Computed values

Within r²SCAN, an O atom (bonded to 3 In; 3.62 Å from the defect) at interstitial H (charge +1; as a hydroxyl; nearest metals Zn at 2.5 Å, Zn at 2.5 Å, In at 2.7 Å, In at 2.7 Å and In at 2.8 Å) in amorphous In-Zn-O with In:Zn = 5:1 (remark: such values missed their lab check; a learned potential made the glass) is found to have a ¹⁷O QCC (C_Q) of 4.43 MHz and an EFG asymmetry parameter η of 0.79.